Calculations on V2Hf2C3 in R3m, no. 160 with SG4 yield a N(E) within ~0.2 eV of EF of 0.531 states/eV per atom.
With LDA, we obtain for CaScSb2 in I4/mmm, no. 139 (biaxial ε∥ = +3.6%, (001) plane) a N(E) within ~0.2 eV of EF of 0.690 states/eV per atom, an energy difference ΔE with respect to the unstrained lattice of 18.95 meV/atom and an average in-plane normal stress (+ tensile, − compressive) of 3.016 GPa.
With LDA, we obtain for SrAg4Zn in P-6m2 (remark: doubtful) a N(E) within ~0.2 eV of EF of 0.455 states/eV per atom.
Calculations on Mn6Ga2C in Fm-3m, no. 225 with PBEsol yield a N(E) within ~0.2 eV of EF of 0.674 states/eV per atom, a DOS spin polarization near EF of 7.94 % and a highest spin moment of any atom of 1.864 μB.
Calculations on Mn2CrB6 in P6/mmm, no. 191 with MS-PBEl yield a N(E) within ~0.2 eV of EF of 0.358 states/eV per atom, a DOS spin polarization near EF of -8.86 % and a highest spin moment of any atom of 1.911 μB.
Calculations on CrIr7 in Fm-3m, no. 225 (biaxial ε∥ = +1.5%, (111) plane) with PBEsol yield a N(E) within ~0.2 eV of EF of 0.904 states/eV per atom, a DOS spin polarization near EF of 13.83 %, a highest spin moment of any atom of 1.979 μB, a Ku of 0.023 MJ/m³, an orbital moment m_orb of the most strongly magnetic element of 0.084 μB and an energy difference ΔE with respect to the unstrained lattice of 14.53 meV/atom.
With HSE06, we obtain for Mg2RuAl in P63/mmc a N(E) within ~0.2 eV of EF of 0.327 states/eV per atom.
Calculations on LiPd2Sb in Fm-3m, no. 225 (in the unit cell of YPd2Sb) with rSCAN yield a N(E) within ~0.2 eV of EF of 0.480 states/eV per atom and a Fermi-surface average of vF of 6.878 10⁵ m/s.
With PBEsol, we obtain for Rh2Ga2Sn in P-3m1, no. 164 a N(E) within ~0.2 eV of EF of 0.542 states/eV per atom, a Voigt–Reuss–Hill shear modulus of 38.58 GPa, a polycrystalline Young's modulus (Hill) of 105.8 GPa, a single-crystal elastic constant C11 of 194.5 GPa, a single-crystal elastic constant C12 of 86.66 GPa and a single-crystal elastic constant C13 of 106.0 GPa.
Calculations on AlAsS2 in P2/c, no. 13 (under an applied pressure of 3 GPa) with r2SCAN yield a N(E) within ~0.2 eV of EF of 0.151 states/eV per atom.
With TM, we obtain for Ti2MnIr2PdAl2 in P-4m2, no. 115 (biaxial ε∥ = +0.8%, (001) plane) a N(E) within ~0.2 eV of EF of 0.336 states/eV per atom.
Calculations on CaRuFeGe2 in I-4m2 with LDA yield a N(E) within ~0.2 eV of EF of 0.837 states/eV per atom, a DOS spin polarization near EF of -50.99 % and a highest spin moment of any atom of 1.421 μB.